| Compound | Space group | Case | Theory | avg. NN distance r<sub>NN</sub> [Å] | Film thickness (nucleus to nucleus) [Å] | Separation of the closest pair of atoms [Å] |
|---|---|---|---|---|---|---|
| ordered In<sub>0.5</sub>Al<sub>0.5</sub>N | R-3m, No. 166 | (11-20) surface plane, film thickness 9.2 Å | GGA-PBEsol | 2.024 | 8.042 | 1.906 |